Calculated properties

TiAu₂Al in #123 was studied in WC, where its magnetic moment per atom equals 0.23 μB per atom. CuAg₃Mo₂Te₈ in #22 was studied in r2SCAN+rVV10, where its distance from Ag to its farthest first-shell neighbor equals 3.040 Å.